PBEsol ΔSCF on r²SCAN+rVV10 geometries run on bare Si(100), with buckled dimers (p(2×2)), C atom (bonded to 3 H and Al; one of 2 alike) of intact adsorbed AlMe2(OiPr), coverage 0.85 per nm² (remark: not checked against measurements; at best metastable, as a reacted form is lower) finished: C 1s core-level shift with respect to C bound to 3 H and Al in gaseous dimethylaluminum isopropoxide = -1.32 eV
PBEsol ΔSCF on r²SCAN+rVV10 geometries run on hydroxylated α-cristobalite SiO2(101) (single silanols, 4.9 OH/nm²), C atom (in a molecule with no bond to the surface; bonded to H, 2 C and Ru; one of 5 alike) of intact adsorbed (2,4-dimethylpentadienyl)(ethylcyclopentadienyl)ruthenium, coverage 0.61 × 10¹⁴ cm⁻² (remark: not checked against measurements) finished: core-level C 1s binding-energy shift (relative to C bonded to H, 2 C and Ru in gaseous Ru(EtCp)(dmpd), 1.43, 1.43 and 2.19 Å from its heavy neighbours) = 0.32 eV
r²SCAN ΔSCF on r²SCAN+rVV10 geometries run on bare (0001)-oriented ruthenium surface, C atom (bonded to 3 H and N) of intact adsorbed MeNH2, coverage 0.99 × 10¹⁴ cm⁻² (remark: not checked against measurements) finished: core-level C 1s binding-energy shift (relative to C bonded to 3 H and N in gaseous MeNH2, after adding the adsorbate-free surface's work function) = -0.86 eV, initial-state part of the C 1s shift (relative to C bonded to 3 H and N in gaseous MeNH2, after adding the adsorbate-free surface's work function) = 1.79 eV, final-state (screening) part of the C 1s shift (relative to C bonded to 3 H and N in gaseous MeNH2, after adding the adsorbate-free surface's work function) = -2.65 eV
HSE06 ΔSCF on r²SCAN+rVV10 geometries run on bare monoclinic HfO2(001), C atom (bonded to O and 2 C, and to O of the surface) of intact adsorbed acetylacetone (enol), coverage 0.95 per nm² (remark: not checked against measurements; the surface is metastable, as it has a lower form; at best metastable, as a reacted form is lower; a bond of the surface opens) finished: C 1s core-level shift relative to C bonded to O and 2 C in gas-phase Hacac (heavy-atom neighbors at 1.25, 1.43 and 1.50 Å) = 0.66 eV
PBEsol ΔSCF on r²SCAN+rVV10 geometries run on bare (0001)-oriented cobalt surface, C atom (in CH3Al; bonded to 3 H and Al) of reacted AlMe2Cl (split into CH3Al (on Co), CH3 (on Co) and Cl (on Co)), coverage 1.19 × 10¹⁴ cm⁻² (remark: not checked against measurements; other products may be lower; the hole is probably overscreened in this small cell) finished: C 1s core-level shift with respect to C bound to 3 H and Al in gaseous dimethylaluminum chloride, after addition of the adsorbate-free surface work function = -1.19 eV
PBEsol ΔSCF on r²SCAN+rVV10 geometries run on clean (-111)-oriented monoclinic ZrO2 surface, C atom (in C4F4; bonded to 2 F and C, and to O of the surface) of reacted hexafluorobutadiene (split into C4F4 (on O and Zr) and 2 × F (on Zr)), coverage 0.75 × 10¹⁴ cm⁻² (remark: not checked against measurements; other products may be lower) finished: C 1s CLS vs. the C site with 2 F and one C as bonded neighbors in gas-phase C4F6 = -0.08 eV
HSE06 ΔSCF on r²SCAN+rVV10 geometries run on amorphous Al2O3 with 7.2 F per nm², C atom (bonded to 3 H and In; one of 2 alike) of intact adsorbed InMe3, coverage 0.90 per nm² (remark: not checked against measurements; one small patch, and a learned potential made the glass; the surface is metastable, as it has a lower form; at best metastable, as a reacted form is lower; a bond of the surface opens) finished: C 1s core-electron binding energy shift (ΔCEBE) from C attached to 3 H and one In in gaseous Me3In = 1.35 eV
r²SCAN ΔSCF on r²SCAN+rVV10 geometries run on bare (111)-oriented iridium surface, C atom (in C10H8Ru; bonded to H, 2 C and Ru; C-C 1.42 to 1.43 Å, C-Ru 2.18 Å; one of 4 alike) of reacted RuCp2 (split into C10H8Ru (on Ir) and 2 × H (on Ir)), coverage 0.98 × 10¹⁴ cm⁻² (remark: not checked against measurements; other products may be lower; a charge-transfer final state, so the main line may lie higher) finished: C 1s XPS chemical shift vs. C bonded to H, 2 C and Ru in RuCp2 vapor with the work function of the adsorbate-free surface added = 0.58 eV, final-state (screening) part of the C 1s shift (relative to C bonded to H, 2 C and Ru in gaseous RuCp2, after adding the adsorbate-free surface's work function) = -2.00 eV